Sc5In2Al [#139] / r²SCAN / density of states within about 0.2 eV of the Fermi energy: 1.097 states/eV per atom